{"formula": "full-Heusler TaFe2Al", "sg": "Fm-3m", "case": "(110) in-plane biaxial strain of +0.8%", "xc": "PET-OMat-S (machine-learned potential)", "κl,avg (300 K) [W/mK]": 26.41, "isotropic average of the lattice thermal conductivity tensor at 300 K in the absence of isotopic disorder [W/mK]": 26.72}